DFT results

Measurements on unstrained MgGa2O4 (spinel, Fd-3m) find a density of 5.298 g/cm³ (X-ray density). normal spinel magnesium gallate (-3% (001) biaxial strain) was studied in GGA-PBEsol, where its density equals 5.301 g/cm³, its mean distance to the nearest neighbour equals 1.959 Å, its shortest distance from O to its first shell of neighbours equals 1.954 Å, its longest distance from O to its first shell of neighbours equals 2.031 Å and its strain normal to the (001) plane equals 3.635 %.
monoclinic SnHfSi2O8 [Pm] was studied in GGA-PBEsol, where its density equals 6.650 g/cm³, its mean distance to the nearest neighbour equals 1.862 Å, its lattice constant a equals 4.447 Å, its lattice constant b equals 2.966 Å, its lattice constant c equals 9.113 Å and its β of the conventional cell equals 90.00 °.
Within GGA-PBEsol, InGaSbAs [Cm] is found to have a density of 5.560 g/cm³, a mean distance to the nearest neighbour of 2.578 Å, a lattice constant a of 22.45 Å, a lattice constant b of 4.315 Å, a lattice constant c of 7.478 Å and a β of the conventional cell of 109.5 °.
cubic Zr3TaC4 [Pm-3m] was studied in r²SCAN, where its density equals 8.344 g/cm³, its mean distance to the nearest neighbour equals 2.321 Å, its lattice constant a equals 4.642 Å and its mean distance from the Ta site to its 6 nearest neighbours equals 2.321 Å.
In experiments on SrS (Fm-3m), the density is 3.7 g/cm³ (NaCl type) and a = 6.01 Å (rock salt). Within GGA-PBEsol, B1 strontium sulfide is found to have a density of 3.715 g/cm³, a mean distance to the nearest neighbour of 2.991 Å, a lattice constant a of 5.981 Å and a mean distance from the S site to its 6 nearest neighbours of 2.991 Å.
tetragonal Ba2PbSnSe6 [P4/mmm] was studied in GGA-PBEsol, where its density equals 5.824 g/cm³, its mean distance to the nearest neighbour equals 2.851 Å, its lattice constant a equals 5.352 Å, its lattice constant c equals 10.69 Å and its mean distance from the Pb site to its 6 nearest neighbours equals 2.710 Å.
Within GGA-PBE, trigonal Ag3Bi2AsS6 [P-3m1] is found to have a density of 6.522 g/cm³, a mean distance to the nearest neighbour of 2.758 Å, a lattice constant a of 3.948 Å, a lattice constant c of 19.03 Å and a mean distance from the As site to its 6 nearest neighbours of 2.671 Å.
Within GGA-PBEsol, tetragonal TaWAl6 [P4/mmm] is found to have a density of 7.162 g/cm³, a mean distance to the nearest neighbour of 2.746 Å, a lattice constant a of 3.987 Å, a lattice constant c of 7.681 Å and a mean distance from the Al site to its 12 nearest neighbours of 2.785 Å.
BaSrDyTaO6 [F-43m] was studied in GGA-PBE, where its density equals 7.214 g/cm³, its mean distance to the nearest neighbour equals 2.227 Å, its lattice constant a equals 8.489 Å and its mean distance from the Ta site to its 6 nearest neighbours equals 2.004 Å.
Within GGA-PBEsol, trigonal ZrTi2N3 [P-3m1] is found to have a density of 6.257 g/cm³, a mean distance to the nearest neighbour of 2.145 Å, a lattice constant a of 3.060 Å, a lattice constant c of 7.496 Å and a mean distance from the Ti site to its 6 nearest neighbours of 2.127 Å.
Within GGA-PBEsol, trigonal NbSiC2 [P3m1] (P3m1 chemical order, 12% hetero-pairs) is found to have a density of 4.986 g/cm³, a mean distance to the nearest neighbour of 1.963 Å, a lattice constant a of 3.204 Å and a lattice constant c of 21.73 Å.
cubic Cs2RbInF6 [Fm-3m] was studied in GGA-PBE, where its density equals 4.280 g/cm³, its mean distance to the nearest neighbour equals 2.434 Å, its lattice constant a equals 9.656 Å and its mean distance from the Rb site to its 6 nearest neighbours equals 2.718 Å.
Within GGA-PBEsol, orthorhombic TaSi [Cmmm] is found to have a density of 11.27 g/cm³, a mean distance to the nearest neighbour of 2.578 Å, a lattice constant a of 3.535 Å, a lattice constant b of 4.641 Å, a lattice constant c of 3.754 Å and a mean distance from the Ta site to its 12 nearest neighbours of 2.827 Å.
Experimentally, TiSi2 (Fddd) has a density of 4.13 g/cm³ (pycnometry). Within GGA-PBE, cubic titanium disilicide [Fm-3m] is found to have a density of 3.291 g/cm³, a mean distance to the nearest neighbour of 2.574 Å, a lattice constant a of 5.944 Å and a mean distance from the Ti site to its 8 nearest neighbours of 2.574 Å.
Within PBE+D3(BJ), rhombohedral NaGaSSe [R3m] is found to have a density of 3.600 g/cm³, a mean distance to the nearest neighbour of 2.606 Å, a lattice constant a of 3.555 Å, a lattice constant c of 25.76 Å and a mean distance from the Na site to its 4 nearest neighbours of 2.882 Å.
rhombohedral Na2Hf3Cl8 [R-3m] was studied in GGA-PBE, where its density equals 4.871 g/cm³, its mean distance to the nearest neighbour equals 2.633 Å, its lattice constant a equals 6.746 Å, its lattice constant c equals 22.45 Å and its mean distance from the Hf site to its 6 nearest neighbours equals 2.608 Å.